Computed values

We ran r²SCAN on Nb on Hf's site next to interstitial N in monoclinic HfO2 (space group P21/c) (charge +2, atom: Nb with 7 O at 2.03 to 2.19 Å and 1 N at 2.07 Å, part of the defect) and found that its ground-state q_Bader(Nb) is 2.72 e.